| Crystal | Symmetry | System | Theory | Remark | Result |
|---|---|---|---|---|---|
| a single Re adatom on bare AlN(10-10) | - | - | PBEsol | the same calculation in r2SCAN+rVV10 missed its lab check on barriers; assumes that the spin changes freely along the path; functionals disagree on its spin | ΔE_hop, easy direction 0.604 eV; activation energy for adatom hopping in the second easiest direction 2.188 eV |
| elementary step SiH2OC(CH3)(CHC(CH3)(O))(ads) → acac(ads) + SiH2(ads) on the Ir(100) surface | - | acac: acetylacetonate | rev-vdW-DF2 | not checked against measurements | reaction energy at infinite separation of the adsorbed species 0.02 eV |
| β-Si3N4(0001) terminated with 6.0 NH2 and 6.0 NH groups per nm² | - | reaction N-H* + N-Sn(NMe2)3* → (N)2Sn(NMe2)2* + HNMe2 (later ligand exchange; following N-H* + Sn(NMe2)4 → N-Sn(NMe2)3* + HNMe2; the grafted Sn is bonded to one NH of the surface), cell area 1.50 nm² | HSE06-D3(BJ)//r2SCAN+rVV10 | not checked against measurements | ΔE_r (to separated products, best site found) 0.36 eV |
| a-InGaO (In:Ga = 1:5) | - | O atom (bonded to 1 In and 2 Ga at 1.81 to 2.08 Å), quenched, defect-free, sample ID 7 | HSE06 on r2SCAN geometries | such values missed their lab check; a learned potential made the glass | ¹⁷O C_Q 5.90 MHz |
| amorphous In-Zn oxide (In:Zn = 1:1) | - | In atom (neighbours O at 2.11, 2.12, 2.15 and 2.15 Å; H at 1.88 Å; nearest metal In at 3.19 Å; 1.88 Å from the defect) at interstitial H (charge -1; as H on metal; nearest metals In at 1.9 Å, In at 2.0 Å, In at 2.6 Å, In at 3.2 Å and In at 3.5 Å) | r2SCAN ΔSCF | not checked against measurements; a learned potential made the glass; usually not the lowest form at this charge; without the cell's charged background, about 0.2 eV higher per unit of positive charge | ΔBE(In 3d) relative to the In mean in the defect-free film -0.03 eV |
| gas-phase dissociative ionization e⁻ + MnCp(CO)2(NCMe) → MnCp(CO)(NCMe) + CO⁺ + 2 e⁻ | - | NCMe: acetonitrile | r2SCAN-D4//ωB97X-D3(BJ) | not checked against measurements; the double hybrid and the other functionals disagree; a ground state's spin is unsure | thermodynamic threshold (T = 0 K) 15.89 eV |
| hydroxylated hexagonal La2O3(0001) surface with 10.0 OH/nm² | - | reaction OH* + tBuOH → OtBu* + H2O (surface group's replacement), 1.20 nm² supercell | rev-vdW-DF2//r2SCAN+rVV10 | not checked against measurements; the product isn't quite the equation's | net reaction energy including product desorption, from separated reactants to separated products 0.08 eV; reaction energy excluding product desorption (separated reactants to adsorbed products) -0.61 eV; E_des of the gaseous product 0.69 eV |
| interstitial H in amorphous In2O3 (in cells of 150 atoms) | - | 150-atom supercell, sample 5 | HISS + transition-state theory with r2SCAN prefactors | a learned potential made the glass; the activation energy is too high, to judge by measurements on In-Ga-Zn oxides | base-10 logarithm of the defect diffusivity in cm²/s at 100 °C in the +1 charge state -16.9; base-10 logarithm of the defect diffusivity in cm²/s at 200 °C in the +1 charge state -13.4; base-10 logarithm of the defect diffusivity in cm²/s at 300 °C in the +1 charge state -11.1; base-10 logarithm of the defect diffusivity in cm²/s at 400 °C in the +1 charge state -9.6 |
| 5-layer MoSe2 stack with AbA CaC AbA BcB CaC stacking | - | site order: bottom to top, uppercase = anion | r2SCAN+rVV10 | - | van der Waals gap between the facing atomic planes of layers 1 and 2 from the bottom 3.250 Å; van der Waals gap between the facing atomic planes of layers 2 and 3 from the bottom 3.245 Å; van der Waals gap between the facing atomic planes of layers 3 and 4 from the bottom 3.243 Å; van der Waals gap between the facing atomic planes of layers 4 and 5 from the bottom 3.249 Å |
| TS for Al-N bond breaking by H2O in the Al(NH2)2(NH3)-NHAl(NH2)2(NH3) cluster model of AlN, in water | - | 3 further explicit waters, in pure water, hydrolysis; at this point: Al-N breaks | ωB97M-V/SMD//B3LYP-D4 | - | Wiberg bond index of the Al–N bond to the leaving group 0.13; IAO charge on the central Al atom 1.38 e; IAO charge on the leaving N -1.05 e |
| Ti5Si3 (pentatitanium trisilicide) | P6_3/mcm, hexagonal | interstitial Ar, lowest-energy site, Ar coordinated by 6 Ti | r2SCAN | - | nearest Ar–Ti separation 2.47 Å; d(Ar–nearest ideal Ti site) 2.26 Å |
| diamond cubic Si | Fd-3m | Te on Si's site next to Te on Si's site, in its lowest form at each charge | HSE06 | - | (1+/0) donor level above the valence band 1.05 eV; pressure coefficient of the (+1/0) charge transition level with respect to the valence band edge -13 meV/GPa; pressure coefficient of the (+1/0) transition level relative to the conduction band, as depth below the CBM -4 meV/GPa |